DFT results

We ran r²SCAN+rVV10 on r²SCAN geometries on one impact of a neutral 50 eV Ar atom on F-covered α-cristobalite SiO2(101) (4.9 F atoms/nm²) (perpendicular incidence, path 0.67 Å from F lying 0.9 Å above the top and 1.21 Å from Si lying 0.6 Å below the top, slab temperature 0 K) (remark: not checked against measurements; one trajectory, not a mean) and found that its total-energy difference, final state (relaxed slab, departed species at rest) minus initial state (undisturbed slab, free projectile) is 3.37 eV.
When one impact of a neutral 25 eV Xe atom on Si(100)-(2×1), with one F on each dimer atom (incident along the normal, on a line that passes 1.31 Å from Si 2.5 Å below the top and 0.63 Å from Si 3.9 Å below the top, slab at 0 K) is calculated with RPBE on r²SCAN geometries (remark: not checked against measurements; a longer run might end differently; one trajectory, not a mean), the ΔE_lasting = E(relaxed slab with Xe) + E(whatever left it, at rest) − E(untouched slab) − E(free Xe) is 10.35 eV.
We ran RPBE on r²SCAN geometries on one impact of a neutral 25 eV He atom on bare W(100) (incident along the normal, on a line that passes 0.93 Å from W at the top and 1.44 Å from W 1.5 Å below the top, slab at 0 K) (remark: not checked against measurements; one trajectory, not a mean) and found that its ΔE_lasting = E(relaxed slab with He) + E(whatever left it, at rest) − E(untouched slab) − E(free He) is 6.53 eV.
We ran r²SCAN+rVV10 on r²SCAN geometries on one impact of a neutral 50 eV Ar atom on β-Si3N4(0001) with 6.0 NH2 and 6.0 NH per nm² and a NH2-for-Cl exchange density of 6.0 nm⁻² (normal incidence, aimed 0.1 Å from the highest Si atom, on a line passing 1.00 Å from an Cl 1.7 Å above the top and 0.10 Å from an Si 0.1 Å below the top, slab at 0 K) (remark: not checked against measurements; an atom too slow to escape was removed all the same; one trajectory, not a mean) and found that its total-energy difference, final state (relaxed slab, departed species at rest) minus initial state (undisturbed slab, free projectile) is 9.92 eV.
When one impact of a neutral 25 eV Ar atom on H-terminated 4H-SiC(0001) with one H bonded to every topmost Si (0° incidence (along the normal), aimed 0.1 Å from the top Si atom, passing an H 1.5 Å above the top at 0.10 Å and an Si at the top at 0.10 Å, slab temperature 0 K) is calculated with r2SCAN meta-GGA (remark: not checked against measurements; one trajectory, not a mean), the total-energy difference, final state (relaxed slab, departed species at rest) minus initial state (undisturbed slab, free projectile) is 3.92 eV.
We ran r2SCAN meta-GGA on one impact of a neutral 35 eV Ar atom on GaN(0001) covered with ¾ Cl per top-layer Ga (incidence angle 0° from the normal, aiming point displaced 0.1 Å from the centre of the widest gap between the outermost atoms, closest approach of the incident line 0.89 Å to Ga 0.1 Å down and 0.96 Å to N 0.7 Å down from the top, substrate temperature 0 K) (remark: not checked against measurements; a longer run might end differently; one trajectory, not a mean; too near zero to tell its sign) and found that its total-energy difference, final state (relaxed slab, departed species at rest) minus initial state (undisturbed slab, free projectile) is 0.01 eV.
We ran r²SCAN+rVV10 on r²SCAN geometries on one impact of a neutral 25 eV Xe atom on fluorinated monoclinic HfO2(-111), with 18.3 F per nm² (incident along the normal, on a line that passes 1.14 Å from F 1.0 Å above the top and 1.30 Å from Hf 0.5 Å below the top, slab at 0 K) (remark: not checked against measurements; one trajectory, not a mean; too near zero to tell its sign) and found that its total-energy difference, final state (relaxed slab, departed species at rest) minus initial state (undisturbed slab, free projectile) is 0.03 eV.